Simulation summary

## monoclinic β-Ga<sub>2</sub>O<sub>3</sub> (C2/m) with 1.67% of the Ga atoms replaced by Ta (6.3×10²⁰ cm⁻³), ordered array of neutral impurities, 6 nearest-neighbor O, pure host's r2SCAN lattice, spin-orbit coupling neglected
TASK on r²SCAN geometries results
remark: not checked against measurements
mean energy of the minority-spin Ta d level in the conduction band (above the valence band edge): 6.03 eV
bottom of the minority-spin Ta d level in the conduction band (above the valence band edge): 5.69 eV
top of the minority-spin Ta d level in the conduction band (above the valence band edge): 6.40 eV
electron occupancy of the spin-down (minority) Ta d level in the conduction band: 0.0 %
share on Ta of the minority-spin Ta d level in the conduction band: 62 %

## a-InGaZnO<sub>4</sub> at a low density of 5.24 g/cm³, O atom (bonded to 1 In and 3 Zn; 3.08 Å from the defect) at an O vacancy (charge 0; the missing O was bonded to 1 In, 1 Ga and 1 Zn; nearest metals Ga at 1.4 Å, Zn at 1.8 Å, In at 2.2 Å, Zn at 3.0 Å and In at 3.5 Å)
LAK on r²SCAN geometries results
remark: such values missed their lab check; a learned potential made the glass
NQCC C_Q for ¹⁷O: 2.17 MHz

## ordered Hf<sub>0.5</sub>Zr<sub>0.5</sub>O<sub>2</sub> (Pc), nitrogen interstitial (N<sub>i</sub>), ordered alloy, lowest-energy configuration for each charge state
HSE06 results
remark: the supercell may bias an open shell's anisotropy; not checked against measurements
strain derivative of the formation energy in charge state 0 under tensile biaxial strain in the (001) plane: -67 meV/%
strain coefficient of the formation energy for uniaxial stress along [100], tension positive, charge state q = 0: -33 meV/%

## the gas-phase reaction Al(CH3CH(CH2)CH3)2I → Al(CH3CH(CH2)CH3)(CH3)I + CH3CHCH2
RPBE//PBE0-D3(BJ) results
remark: not checked against measurements
reaction enthalpy at 298 K: 38.2 kJ mol⁻¹

## gas-phase dissociative electron attachment e⁻ + Si(GeH3)(OMe)3 → Si(GeH3)(OMe)2⁻ + OCH3
ωB97M-V//ωB97X-D3(BJ) results
remark: not checked against measurements
E<sub>th</sub> (thermochemical, 0 K): 3.30 eV

## rutile SnO<sub>2</sub>, iron-for-tin substitution (FeSn), charge -1, spin 5/2, about D2h symmetry, nucleus: Sn with 6 O at 2.03 to 2.08 Å, 3.69 Å from the atom with the most spin, mean of 8 alike
HSE06 results
remark: the isotropic part lacks core polarization
smallest-magnitude principal value of the ¹¹⁹Sn hyperfine tensor: -9.83 MHz
intermediate-magnitude principal component of the tin-119 hyperfine interaction: -10.3 MHz
tin-119 hyperfine tensor eigenvalue with the largest absolute value: -13.7 MHz

## SiO<sub>2</sub> (amorphous, dried, strained and exposed Si, free OH: 1.4/nm²), N atom (bonded to 2 C and Si, and to Si of the surface) of intact adsorbed SiH3(NiPr2), at a coverage of 0.69/nm²
PBEsol ΔSCF on r²SCAN+rVV10 geometries results
remark: not checked against measurements; one small patch, and a learned potential made the glass; the surface is metastable, as it has a lower form; at best metastable, as a reacted form is lower
N 1s binding energy shift relative to N bonded to 2 C and Si in gas-phase SiH<sub>3</sub>(NiPr<sub>2</sub>): 1.98 eV

## polar orthorhombic (Pca21) ZrO2 with La on 6.25% of the cation sites, Si on 3.12% of the cation sites and compensating vacancies on 1.56% of the O sites, stress-free, one quasi-random Zr29La2SiO63 cell
r²SCAN+rVV10 results
orientationally averaged static dielectric constant, clamped cell: 30.9
κ along the long axis a (static, fixed strain): 26.6
clamped static relative permittivity along b: 29.6
static dielectric constant along the polar c axis at fixed strain: 36.5

## gas-phase dissociative ionization e⁻ + PH2(OSiMe3) → PH(OSiMe3)⁺ + H + 2 e⁻
PBE0-D3(BJ)//ωB97X-D3(BJ) results
remark: not checked against measurements
E<sub>th</sub> (thermochemical, 0 K): 10.64 eV

## a free-standing (11-20) film of 8 cation layers cut from hexagonal (P-3m1) La2O3, indexed on a 3.9 × 3.9 × 6.1 Å cell, bare
one-shot HSE06 on r²SCAN+rVV10 orbitals and geometries results
remark: not checked against measurements; the k-mesh can miss a band edge
mean IE of the two faces: 4.80 eV
χ (mean of both faces): 0.85 eV
calculated bandgap energy (counting any surface states): 3.95 eV

## substrate-free TiO<sub>2</sub> film (tetragonal rutile, P42/mnm) with (110) orientation and 4 layers of cations, 2×1 cell, with 2 × (O replaced by 2 F) on each face per 38 Å² cell
PBEsol on r²SCAN+rVV10 geometries results
remark: not checked against measurements
surface formation energy (mean of both faces, relative to the crystal and free HF and H2O at 0 K): -0.46 J/m²
total-energy change per oxygen atom of the bare film replaced by 2 F, with uptake of HF and release of H<sub>2</sub>O (exothermic if negative): -1.175 eV
absolute value of the vacuum-level discontinuity across the film: 0.00 eV

## bixbyite In<sub>2</sub>O<sub>3</sub> (Ia-3), fluorine interstitial (F<sub>i</sub>), charge 0, spin 1/2, about C1 symmetry, nucleus: In with 6 O at 2.11 to 2.24 Å, 4.64 Å from the atom with the most spin
HSE06 results
remark: the isotropic part lacks core polarization
¹¹⁵In isotropic hyperfine constant: -20.4 MHz
¹¹⁵In dipolar hyperfine coupling T (A∥ = A<sub>iso</sub> + 2T): 1.22 MHz

## wurtzite AlN alloyed with Zn and Si at 4.17% and 4.17% of the cation sites, respectively, no applied stress, one SQS realization with cell contents Al<sub>44</sub>Zn<sub>2</sub>Si<sub>2</sub>N<sub>48</sub>, uniformly poled (one domain)
LDA results
remark: not checked against measurements
piezoelectric coefficient e<sub>33</sub>: 1.59 C/m²
piezoelectric coefficient e<sub>31</sub>: -0.65 C/m²
piezoelectric coefficient e<sub>15</sub>: -0.36 C/m²
clamped-film piezoelectric coefficient e<sub>31</sub>,f: -1.12 C/m²

## formation of TiF<sub>3</sub>* and C<sub>2</sub>H<sub>6</sub>* from Ti(C<sub>2</sub>H<sub>5</sub>)F<sub>3</sub>* and H* on Al-terminated γ-TiAl(110)
r²SCAN+rVV10//rev-vdW-DF2 results
remark: this method puts whole depositions too far uphill; the energy of spin polarization is rev-vdW-DF2's; the slab's lower magnetic state isn't used
Δ<sub>r</sub>E for separately adsorbed species: 0.69 eV

## Al/Rh-terminated (110) face of RhAl with one tantalum atom substituted at a top-layer aluminum site
r²SCAN+rVV10 on rescaled rev-vdW-DF2 geometries results
remark: the same calculation in rev-vdW-DF2 missed its lab check on pure metals
formation energy of substitutional Ta on the Al site (referenced to the elemental solids): 1.41 eV
impurity segregation energy, E(this site) − E(same site type 4.3 Å deep): -0.25 eV

## reaction Ni(acac)2* → Ni(CH3C(O)CC(CH3)O)(acac)* + H* on Al/Ni-terminated NiAl(110), acac: acetylacetonate
RPBE//rev-vdW-DF2 results
remark: a much lower path may exist
E<sub>a</sub> from the adsorbed reactant: 2.36 eV
energy of the activated complex relative to the reactant in the gas phase: 2.42 eV